HSE06 predicts that V_Zn in B4 OZn (charge -1, spin 1/2, about Cs symmetry, nucleus: Zn with 4 O at 1.96 to 1.99 Å, 3.55 Å from the atom with the most spin, mean of 2 alike) has a quadrupole coupling eQVzz/h of ⁶⁷Zn of 3.64 MHz, a field-gradient asymmetry η of 0.38 and a net spin on the atom (in its Voronoi cell) of -0.001 electrons.
ωB97M-V//ωB97X-D3(BJ) gives the gas-phase dissociation C5F12⁻ (much stretched) → CF3CF2CF2CF2CF2⁻ + F (parent molecule: perfluoropentane) (remark: not checked against measurements) a dissociation energy at 0 K of 3.30 eV.
binary-encounter-Bethe (BEB) theory on Hartree-Fock orbitals with an ωB97M-V threshold gives gaseous SO2(OH) (name: hydroxodioxosulfur) (remark: not checked against measurements) a peak total electron-impact ionization cross section of 6.42 Å² and an electron energy at the peak of the ionization cross section of 100 eV.
transition-state theory on r2SCAN+rVV10 gives the reaction [C2H5S2]* + MoO2Cl2 → Cl* + [C2H5S2]MoO2Cl at a full inhibitor layer of 1,2-ethanedithiol (bound by ethanedithiol + OH* → C2H5S2* + H2O; 2.7 per nm²), less one molecule per cell, on amorphous Al2O3 surface bearing 7.2 OH groups per nm² (1.11 nm² cell, gas at 10 Pa) (remark: not checked against measurements; one patch of a glass that a learned potential made; the slab has a lower form; with estimated vibrations) a Arrhenius activation energy of the reaction from the adsorbed state (400 °C) of 0.89 eV, a log10 of the prefactor of the reaction from the adsorbed state in s⁻¹ (400 °C) of 13.3, a log10 of the rate constant of the reaction from the adsorbed state in s⁻¹ (400 °C) of 6.7, a log10 of the reverse rate constant in s⁻¹ (400 °C) of 7.6, a Arrhenius activation energy of desorption of the gaseous product (400 °C) of 1.00 eV and a log10 of the prefactor of desorption of the gaseous product in s⁻¹ (400 °C) of 20.1.
r2SCAN with semicore states gives an O atom (bonded to 1 Ga and 3 Zn at 1.88 to 2.09 Å) in amorphous phase of In-Ga-Zn-O with 2:1:1 cation stoichiometry (defect-free, quenched sample 3) (remark: such values missed their lab check; a learned potential made the glass) a quadrupole coupling C_Q of ¹⁷O of 3.71 MHz.
rev-vdW-DF2 gives CH3N adsorbed on Si-terminated NiSi2(111) a shortest bond from adsorbate N to surface Si of 1.88 Å, a shortest bond from adsorbate N to surface Ni of 2.11 Å, a C-H bond length within the adsorbate of 1.10 Å and a C-N bond length within the adsorbate of 1.48 Å.
optB88-vdW//rev-vdW-DF2 predicts that the reaction NH* → H* + N* on Si-terminated NbSi2(10-12) (remark: not checked against measurements; the surface itself rearranges) has a reaction energy (each species adsorbed separately) of 0.18 eV.
rev-vdW-DF2 gives S substituting for one Si atom at a depth of 2.6 Å in Si-terminated RhSi(011) (MnP structure) (axes b < a < c) (remark: this method missed its lab check on pure metals; reference state: run without spin, though it may be magnetic) a segregation energy (from the like site 4.2 Å deep, negative if this site is favored) of 0.37 eV.